crystal	symmetry	system	method	remark	substitutional energy [eV]
Ga3InN3As	Cm, No. 8	carbon substitutional on nitrogen (C_N) (next to 3 Ga and 1 In), site fraction 1/12	PET-OMat-S (machine-learned potential)	-	1.87
chalcopyrite InAgSe2	I-42d, No. 122	sodium substitutional on indium (Na_In), site fraction 1/8	DFT (r2SCAN)	-	1.23
calcium titanium oxide CaTi2O4	Cmcm, No. 63	selenium substitutional on oxygen (Se_O) (next to 2 Ca and 3 Ti), site fraction 1/24	DFT (PBEsol)	-	6.04
indium aluminum nitride In3AlN4	P3m1, No. 156	tin substitutional on indium (Sn_In) (site 1 of 6), site fraction 1/18	hybrid DFT (HSE06)	doubtful: it includes the strain energy of another functional's geometry	0.46